Calculated properties

compound; space group; system; method; remark; anharmonic fundamental wavenumber (along this mode alone) [cm-1]; anharmonic first-overtone wavenumber [cm-1]; anharmonic fundamental wavenumber (with D in place of H) [cm-1]; anharmonic H/D wavenumber ratio; anharmonic change of the wavenumber (from the harmonic one) [%]
wurtzite ZnO; P63mc; S on O's site next to interstitial H, charge +1, Cs symmetry, local vibrational mode: the highest of 4 found about its light atoms, mainly a stretch of O-H; r2SCAN; "further local modes may be missing; the neighbours' giving way would lower it by roughly 1%"; 3243; 6238; 2408; 1.347; -6.7
4H-carborundum; -; V_Si-H_i associate, 4H polytype, charge -1, C3v symmetry, local vibrational mode: the highest of 3, mainly a stretch of C-H; r2SCAN; the ground state's spin is unsure; 2872; 5593; 2134; 1.346; -4.8
2H-moly disulfide; -; Cl_S-H_i associate, 2H polytype, at the measured lattice, charge 0, Cs symmetry, local vibrational mode: the highest of 5, mainly a stretch of Mo-H; r2SCAN; -; 2033; 3961; 1466; 1.387; -4.7
α-quartz silicon(IV) oxide; -; H_i, charge -1, C1 symmetry, local vibrational mode: the highest of 3, mainly a stretch of Si-H; r2SCAN; the neighbours' giving way would lower it by roughly 1%; 1985; 3915; 1439; 1.379; -2.9
diamond cubic elemental silicon; -; Se_Si-H_i associate, charge +1, C3v symmetry, local vibrational mode: the highest of 2, mainly a stretch of Si-H; r2SCAN; -; 1876; 3663; 1365; 1.375; -4.6
alpha-aluminum(III) oxide; R-3c; Si_Al-H_i associate, charge 0, C1 symmetry, local vibrational mode: the highest of 3, mainly a stretch of Si-H; r2SCAN; "the structure may be metastable in r2SCAN; the neighbours' giving way would lower it by roughly 1%"; 2713; 5371; 1961; 1.383; -2.0
rutile germanium(IV) oxide; -; Ga_Ge-H_i associate, charge 0, C1 symmetry, local vibrational mode: the highest of 3, mainly a stretch of O-H; r2SCAN; the neighbours' giving way would lower it by roughly 3%; 3144; 6022; 2338; 1.345; -7.1
zircon-type ZrSiO4; -; F_O-H_i associate, charge -1, C1 symmetry, local vibrational mode: the highest of 4, mainly a stretch of Si-H; r2SCAN; a nearby empty level may soften the modes too much; 2217; 4374; 1606; 1.380; -2.7
monoclinic hafnium(IV) oxide; P21/c; C_O-H_i associate, charge +3, at a 3-fold site of O, C1 symmetry, local vibrational mode: the highest of 5, mainly a stretch of C-H; r2SCAN; -; 3066; 6025; 2266; 1.353; -3.4
h-boron nitride; P63/mmc; H_i, at the measured lattice, charge -1, C3v symmetry, local vibrational mode: the only one, mainly a stretch of B-H; r2SCAN; the neighbours' giving way would lower it by roughly 2%; 2501; 4956; 1834; 1.364; -2.0
carbon (C); Fd-3m; V_C-H_i associate, charge -1, C3v symmetry, local vibrational mode: the highest of 2, mainly a stretch of C-H; r2SCAN; -; 2861; 5489; 2147; 1.332; -6.9